We ran r2SCAN+rVV10 on the etch step SF4(g) → F (on 1 Mg) + SF3 (on 2 Mg and 1 O), with the surface's Mg-O parted (SF4 breaking its S-F bond) on adsorbate-free MgO(100) (A_cell = 1.41 nm²) (remark: the saddle covers only a later part of the step; so low a frequency is only rough) and found that its lower bound for the imaginary wavenumber at the transition state is 131 cm^-1.

When an O atom (bonded to 1 In and 2 Zn; 2.77 Å from the defect) at an O vacancy (charge +2; the missing O was bonded to 2 In, 1 Ga and 1 Zn; nearest metals Zn at 2.2 Å, In at 2.3 Å, In at 2.3 Å, Ga at 2.9 Å and Ga at 3.2 Å) in amorphous In-Ga-Zn-O (In:Ga:Zn = 1:3:2) is calculated with r²SCAN (remark: not checked against measurements; a learned potential made the glass; without the cell's charged background, about 0.2 eV higher per unit of positive charge; with the core hole its sign may differ), the O 1s XPS binding energy shift (initial-state approximation) referenced to the mean of all O sites in the defect-free film is -0.16 eV and the change in the atom's initial-state O 1s binding energy on introducing the defect is 0.08 eV.

When niobium in place of an nickel atom in amorphous Ni50Ta50 (average over sites) is calculated with r²SCAN (remark: not checked against measurements; a learned potential made the glass; only 2 sites gave a value; sites were chosen for an easy hop of the host's atom), the binding energy of the solute–V_Ni pair at neighbouring sites (positive = bound) is 0.30 eV.

We ran HSE06 on r2SCAN geometries on an O atom (bonded to 1 In and 2 Ga; to 1 In and 3 Ga without the defect; 2.21 Å from the defect) at an O vacancy (charge +2; the missing O was bonded to 1 In and 2 Ga; nearest metals Ga at 2.1 Å, Ga at 2.2 Å, In at 2.9 Å, In at 3.3 Å and Ga at 3.4 Å) in amorphous In-Ga oxide (In:Ga = 1:2) (remark: such values missed their lab check; a learned potential made the glass) and found that its nuclear quadrupole coupling constant C_Q of ¹⁷O is -3.73 MHz.

When the β polymorph of Ga2O3 (C2/m) with 6.3×10²⁰ niobium atoms per cm³ in place of 1.67% of its gallium atoms (ordered neutral dopants, site CN = 6 (O neighbors), undoped-host lattice (r2SCAN), site sym. m, w/o SOC) is calculated with r²SCAN (remark: not checked against measurements; dopant states pin the Fermi level, so the carrier count is an estimate), the Fermi energy referenced to the CBM (RBA, dopant-free host, same electron density) is 0.761 eV and the Fermi-level density of states N(E_F) for the same number of electrons in rigid host bands is 1.3e+21 per eV per cm³.

When Ti substituting for Sc at the coincidence interface of Al3Sc(111) with two sheets of graphene (area per solute 0.87 nm², commensurate at 3:16 surface cells, twist angle of 30°, in-plane strains of 1.8% and 1.8% in the graphene) is calculated with RPBE+D4 (remark: not checked against measurements; an idealized interface, with no sites tried inside the graphene), the minimum segregation energy over all sites, relative to a substitutional site in bulk Al3Sc (negative if bound) is -0.16 eV.

When a shorted capacitor of wurtzite Zn0.67Mg0.33O (0001) between Cu(111) electrodes (8 cation planes thick, ordered alloy with zigzag chains of the rarer cation, fcc Cu strained to fit the film, abrupt single-domain model, planes counted from the interface that the polarization points away from) is calculated with r2SCAN+rVV10 (remark: not checked against measurements), the cation–anion polar displacement along the film normal in cation plane 7 is 0.62 Å and the cation–anion polar displacement along the film normal in cation plane 8 is 0.68 Å.

When a pair made of Hf-site Sn and a native O interstitial in m-HfO2 (charge +1, spin 1/2, about C1 symmetry, nucleus: O with 1 O at 1.37 Å, 2 Hf at 2.16 to 2.26 Å and 1 Sn at 2.40 Å, 1.37 Å from the atom with the most spin) is calculated with HSE06, the integrated p spin density inside the atomic PAW sphere is 0.126 electrons.